We ran r2SCAN on a Zn atom (neighbours O at 1.88, 1.88 and 2.07 Å; H at 1.64 Å; nearest metal Zn at 2.78 Å; 1.64 Å from the defect) at an O vacancy holding two H (charge +1; as two H on metals; the missing O was bonded to 2 Ga and 2 Zn; nearest metals Ga at 1.8 Å, Zn at 2.1 Å, Ga at 2.7 Å, Zn at 3.0 Å and Zn at 3.6 Å) in amorphous InGaZnO4 with a low mass density of 5.24 g cm⁻³ (remark: a learned potential made the glass; the structure isn't a minimum in HSE06; the isotropic part lacks core polarization; this form is never the stable one in HSE06) and found that its ⁶⁷Zn Fermi contact coupling constant is -50.9 MHz, its smallest-magnitude principal component of the zinc-67 hyperfine interaction is -22.0 MHz, its intermediate-magnitude ⁶⁷Zn A-tensor principal component is -55.5 MHz and its ⁶⁷Zn hyperfine principal value (largest in magnitude) is -75.1 MHz.
We ran LAK on r²SCAN geometries on a Zn atom (neighbours O at 1.90, 1.98 and 2.00 Å; nearest metal Ga at 2.68 Å; 1.94 Å from the defect) at an O vacancy (charge +1; the missing O was bonded to 1 Ga and 3 Zn; nearest metals Ga at 1.5 Å, Zn at 1.9 Å, Zn at 2.2 Å, Zn at 2.3 Å and Zn at 3.4 Å) in amorphous Ga-Zn oxide (Ga:Zn = 1:5) (remark: not checked against measurements; a learned potential made the glass; the isotropic part lacks core polarization; this form is never the stable one in HSE06) and found that its ⁶⁷Zn Fermi contact coupling constant is 140 MHz, its smallest-magnitude principal component of the zinc-67 hyperfine interaction is 127 MHz, its intermediate-magnitude ⁶⁷Zn A-tensor principal component is 131 MHz and its ⁶⁷Zn hyperfine principal value (largest in magnitude) is 162 MHz.